Calculated properties

At the DFT (PBEsol) level, Y5InN6 [P2/m] (under biaxial strain of +1.6% in the (010) plane) shows a lowest zone-centre optic mode frequency (negative when imaginary) of 71.00 cm^-1. At the DFT (PBEsol) level, chalcopyrite CdSnP2 [I-42d] shows a lowest zone-centre optic mode frequency (negative when imaginary) of 56.17 cm^-1.